r²SCAN run on La3Ag3Sb4 in I-43d finished: average volume per atom = 26.8 Å^3/atom